Computed values

LAK on r2SCAN geometries run on low-density a-InGaZnO4 (ρ = 5.24 g/cm³), In atom (bonded to 5 O; 3.66 Å from the defect) at an O vacancy (charge 0; the missing O was bonded to 2 In and 2 Zn; nearest metals In at 1.5 Å, Zn at 2.3 Å, In at 2.3 Å, Zn at 3.3 Å and Ga at 3.4 Å) (remark: such values missed their lab check, which had only other elements; a learned potential made the glass) finished: quadrupole coupling C_Q of ¹¹⁵In = 180 MHz